First-principles data

At the r2SCAN+D3(BJ) level, a two-dimensional crystal of WSeTe in Pm (1-layer-thick film) shows a calculated E_g^dir of 1.331 eV.